CCSD(T)//PBE0-D3(BJ) run on the gas-phase reaction YCl2(OSiMe3) → YCl2 + OSiMe3 (remark: not checked against measurements) finished: bond dissociation enthalpy, ΔH_298 = 571.5 kJ/mol
HSE06 hybrid DFT run on cubic indium(III) oxide, Ti-for-In substitution (Ti(In)), minimum-energy configuration at every charge state (remark: not checked against measurements) finished: relaxation volume (charge state +1, electron reservoir at the VBM) = -7.8 Å3, relaxation volume for q = +1, EF at the CBM = -1.8 Å3, lowest (most negative or least positive) strain derivative of the formation energy among defect orientations, (001) biaxial tension, charge state +1, Fermi level at the valence band maximum = 78 meV/%, maximum dE_f/dε over defect orientations for biaxial tensile strain in the (001) plane, q = +1, EF at the VBM = 89 meV/%, strain derivative of the defect formation energy for uniaxial stress along [110] (tensile strain positive), charge state +1, EF at the VBM, minimum over defect orientations = 24 meV/%, maximum strain derivative of the defect formation energy over orientations, uniaxial tension along [110], charge state +1, Fermi level at the VBM = 30 meV/%
RPBE at r²SCAN's lattice run on 4H-SiC (P63mc), interstitial B, 4H polytype, charge +2, C3v symmetry, atom: the defect's B, with 3 C and 3 Si as neighbours finished: highest local vibrational mode (LVM) frequency with only this atom allowed to move = 671 cm-1
r²SCAN on r²SCAN+rVV10 geometries run on (2×2) phase of fcc-site O on Ir(111) at 1/4 ML coverage, intact adsorbed AlMe2(OiPr), adsorbed at a surface density of 0.98 × 10¹⁴ per cm² (remark: at best metastable, as a reacted form is lower) finished: Φ_(surface+adsorbate) = 5.31 eV
r2SCAN meta-GGA run on tetragonal indium (I4/mmm), body-centred tetragonal structure, in tension along [100], other stresses relaxed (remark: in r2SCAN the structure is unstable, or nearly so, even before it's strained; so low a stress is rough, and there may be a later peak; past the peak, where the crystal may have given way) finished: true stress at 2.8% tensile strain = 0.28 GPa
CCSD(T)//ωB97X-D3(BJ) run on O-atom loss on electron ionization of gaseous PtOBr (products: PtBr⁺ + O + 2 e⁻) (remark: not checked against measurements; some of this molecule's thresholds have a large triples correction; a ground state's spin is unsure) finished: thermodynamic energy threshold E_thr at 0 K = 13.30 eV
ωB97M-V/C-PCM//B3LYP-D4 run on H3PO4-induced Si–O bond rupture in the HSQ model compound SiH3–OSiH3 in aqueous media, microsolvated by 3 additional H2O, c(etchant) = 1 mol/L, direct path without an adduct (remark: this method missed its lab check; the change with temperature is unreliable; a lower path may exist) finished: base-10 logarithm of the per-bond Eyring rate in s⁻¹ at 80 °C and an etchant concentration of 1 mol L⁻¹ = 1.2, base-10 logarithm of the per-bond Eyring rate in s⁻¹ at 160 °C and an etchant concentration of 1 mol L⁻¹ = 1.6
BEEF-vdW on rescaled rev-vdW-DF2 geometries run on Cu in place of one Ni atom in the top plane of the ferromagnetic Ni(100) surface (remark: the same calculation in rev-vdW-DF2 missed its lab check on pure metals) finished: E_sub (Cu from Cu(s), Ni to FM Ni(s)) = -0.18 eV, segregation energy relative to the equivalent site 5.2 Å below the surface (negative if this site is favored) = -0.33 eV
r2SCAN meta-GGA run on S substituting for Si at the metastable form of the coincidence interface of C54 TiSi2(001) with N-terminated TiN(111), substituting on the most compressed Si site, one solute atom per 1.38 nm², matched at 7:19 surface cells, rotated by 4.2°, TiN strained by -3.1% and -3.6%, with a the shortest axis and c the longest (remark: not checked against measurements; an idealized interface, with no sites tried inside the TiN; the clean interface may be only metastable; the solute relaxes over 1 Å off that site) finished: bulk-to-segregation-site energy difference for the solute, substitutional in bulk TiSi2 as reference (negative = exothermic segregation) = 0.87 eV
B2GP-PLYP-D3(BJ)//ωB97X-D3(BJ) run on Cl-atom loss on electron ionization of gaseous WF2Cl (products: WF2⁺ + Cl + 2 e⁻) (remark: not checked against measurements) finished: thermodynamic energy threshold E_thr at 0 K = 12.50 eV
ωB97M-V/SMD//B3LYP-D4 run on Ge-Si bond breaking by F⁻(aq) in SiGe modeled as a Ge(OH)3-SiH3 cluster, associative pathway, 3 additional explicit waters, etchant concentration 1 mol/L (remark: this method missed its lab check) finished: ΔGRC relative to isolated reactants (T = 25 °C) = 22.5 kJ/mol, Gibbs free energy of the first transition state (Ge-F bond formation) relative to the separated reactants at 25 °C = 35.7 kJ/mol, Gibbs free energy of the first intermediate (adduct) relative to the separated reactants at 25 °C = 30.0 kJ/mol, ΔG‡(TS2) with respect to the separated reactants for Ge–Si bond scission at 25 °C = 140.9 kJ/mol, Gibbs free energy of the second intermediate (bond cleaved, new group on the central atom) relative to the separated reactants at 25 °C = 132.4 kJ/mol, Gibbs free energy change at 25 °C from the isolated reactants to the third transition state (transfer of hydrogen) = 134.8 kJ/mol
optB88-vdW//r²SCAN+rVV10 run on a-Al2O3 with a surface OH coverage of 7.2 per nm², reaction [C6H5N]H* + MoO2Cl2 → [C6H5N]MoO2Cl* + HCl at a full inhibitor layer of aniline (bound by aniline + OH* → C6H6N* + H2O; 4.5 per nm²), less one molecule per cell,, 1.11 nm² supercell (remark: not checked against measurements; one patch of a glass that a learned potential made; the slab has a lower form) finished: transition-state energy relative to the separated reactants = 0.07 eV, barrier height measured from the adsorbed state = 0.74 eV, ΔEr for forming the adsorbed products from the non-interacting reactants = -0.35 eV, ΔE_rxn (separated reactants → separated products) = -0.14 eV
RPBE + harmonic transition-state theory on rescaled rev-vdW-DF2 geometries and vibrations run on outward diffusion of S at the Ni/Si-terminated NiSi(111) surface, axes b < a < c, 1.3 S atoms/nm², from its most stable site up to 2.15 Å deep to that on the surface (remark: not checked against measurements; a whole plane shifted sideways, so it may depend on the slab's size; metastable, as a structure with a displaced host atom lies over 1 eV lower; rough, as the saddle is mainly a motion of other atoms; the saddle leads to a state with a displaced host atom; almost no barrier, so only a formal rate) finished: log₁₀(k/s⁻¹) at 200 °C = 13.0, log₁₀(k/s⁻¹) at 300 °C = 13.0, log₁₀(k/s⁻¹) at 400 °C = 13.0
r²SCAN with semicore states run on amorphous multicomponent oxide with In, Ga and Zn cations in a mole ratio of 2:2:1, In atom (bonded to 5 O at 2.02 to 2.30 Å), pristine, quenched model 3 (remark: such values missed their lab check, which had only other elements; a learned potential made the glass) finished: quadrupole coupling constant C_Q of ¹¹⁵In = -260 MHz
r²SCAN with semicore states run on a-InGaZnO4 (low density, 5.24 g/cc), O atom (bonded to 1 In and 2 Zn at 1.87 to 2.00 Å), pristine, quenched model 3 (remark: such values missed their lab check; a learned potential made the glass) finished: ¹⁷O quadrupolar coupling constant C_Q = 5.13 MHz
LAK on r²SCAN geometries run on amorphous In-Zn-O with In:Zn = 1:1, In atom (bonded to 5 O; 2.73 Å from the defect) at interstitial H (charge +1; as a hydroxyl; nearest metals In at 2.5 Å, In at 2.7 Å, In at 2.7 Å, Zn at 2.8 Å and Zn at 2.9 Å) (remark: such values missed their lab check, which had only other elements; a learned potential made the glass; includes a lasting rearrangement of the glass; the sign means little, as η is near 1) finished: quadrupole coupling constant C_Q of ¹¹⁵In = -216 MHz